DFT results

Crystal	System	Functional	Shortest interfacial I-Ge bond, adsorbate I to substrate Ge [Å]	Shortest interfacial Hf-Ge bond, adsorbate Hf to substrate Ge [Å]	Largest Hf-I bond length change upon adsorption [Å]
HfI₄ adsorbed on clean Ge(100)-(2×2), primitive cell, buckled dimers	adsorbed without dissociation, 0.78/nm²	r2SCAN+rVV10	2.90	2.65	0.202